Calculated properties

| Formula | Symmetry | Method | Remark | Mixing enthalpy with respect to Fm-3m EuS and Fm-3m EuSe [meV per atom] |
|---|---|---|---|---|
| Eu4SeS3 | Pm-3m | PW91 | doubtful: it includes the strain energy of another functional's geometry | 13.72 |